Calculated properties

Pt₆Ni₂₆Ge₃₀BSb (Pm, #6) was studied in r2SCAN meta-GGA, where its shear modulus equals 66 GPa and its Young's modulus equals 172 GPa.
Bi₂Sc₂N (P-3m1, #164) was studied in r2SCAN meta-GGA, where its energy of formation equals -1.08 eV per atom.
Within r2SCAN meta-GGA, a (102) slab of AlInRh₂ (P4/mmm, #123) is found to have a work function of 4.78 eV.
A (310) slab of SnIn₄Hf₂ (P4/mbm, #127) was studied in DFT (PBEsol), where its surface energy equals 1.13 J/m².
Within r²SCAN+rVV10, Al₇In₃Sb₁₀ (C222, #21) is found to have a density of 4.74 g/cm³, an energy above competing phases of 5 meV/atom and a cohesive energy of 3.33 eV/atom.
Y₃Si₂As (Pmmn, #59) was studied in r2SCAN meta-GGA, where its shear modulus equals 60 GPa and its Young's modulus equals 145 GPa.
Within r²SCAN+U+rVV10, Al₂CoO₄ (P4₁22, #91) is found to have a bulk modulus of 225 GPa.
AuPdTi₆ (P4/mmm, #123) was studied in r2SCAN meta-GGA, where its net moment equals 0.00 μB per atom.